First-principles data

compound	space group	case	method	remark	result
magnesia (MgO)	-	aluminum–fluorine complex (Al_Mg–F_O)	HSE	-	E_b for Al_Mg⁺ + F_O⁺ ⇌ (Al_Mg–F_O)²⁺ (isolated defects minus complex) -0.58 eV; E_b for Al_Mg⁺ + F_O⁺ + 2 e⁻ ⇌ (Al_Mg–F_O)⁰ (isolated defects minus complex) 0.67 eV
La2MgNiO6	R-3	La vacancy, in the growth that favours it most	r2SCAN with HSE06 band edges	further charges may be stable	defect formation energy E^f for a mid-gap Fermi level 4.95 eV
Sr6YAl(BO3)6	R-3, no. 148	hole self-trapping	r²SCAN	-	polaron stabilization energy 0.98 eV; E_t − E_v 2.31 eV; lattice distortion energy 1.33 eV
Cs2CuF6	I4/mmm	(100) surface, ending in 2 F over Cs2CuF2, from the bulk band edges	HSE	-	ionization potential (IP) 9.65 eV
Ca-Zn-Al compound Ca2ZnAl3	Cm, no. 8	(20-1) slab, terminated by Ca over Al and Al and, on the other side, terminated by Ca over Al and Zn	r²SCAN	-	avg. surface energy γ_s 0.76 J/m^2; mean tensile surface stress τ (in-plane average) 0.3 N/m
Ca4MgSe5	R-3m	(10-17) surface, ending in half a plane of Se over Ca, Se, Ca, Se and Mg, from the bulk band edges	r2SCAN+rVV10	-	CBM depth below vacuum 2.69 eV
Ba(BF4)(PF6)	P-62m, no. 189	(11-20) slab, terminated by 4 F over 2 F, FP2 and 2 F, from the bulk band edges	HSE	-	ionization potential (IP) 12.00 eV
rubidium tetrathiotungstate (Rb2WS4)	Pnma, no. 62	(100) slab, terminated by S over Rb	r2SCAN+rVV10	-	specific surface energy 0.27 J/m^2